Computed values

When Hg-site Al (AlHg) in ZnHg2Te3 (No. 5) (1 in 8) is calculated with DFT (LDA) (remark: doubtful: it includes the strain energy of another functional's geometry), the substitution energy is -0.12 eV.